Q: What does r²SCAN+rVV10 give for the band of the bend of OH bonded to Si (mixed with the Si-O stretch of OH bonded to Si; the lower in wavenumber of 2 such; one mode per cell) at the reacting site before the step O-SiHCl2* + H2O → O-SiHCl(OH)* + HCl (earlier: SiHCl3 binds at O-H and loses Cl as HCl) on amorphous SiO2 with 4.1 OH per nm² (1.5 nm² cell) (remark: one small patch, and a learned potential made the glass)?
A: The participation of the named motion in the band is 44 %.

Task: estimate the r²SCAN+rVV10 result for the band of the torsion of OH bonded to Hf (mixed with the motion of the slab's own bonds; one mode per cell) at the reacting site before the step O-H* + Si(nPr)Cl3 → O-Si(nPr)Cl2* + HCl on hydroxylated monoclinic HfO2(-111), with 2.3 terminal OH and 2.3 bridging OH per nm² (1.3 nm² cell) (remark: less sure, as it couples to atoms that were held).
Answer: participation of the named motion in the band 63 %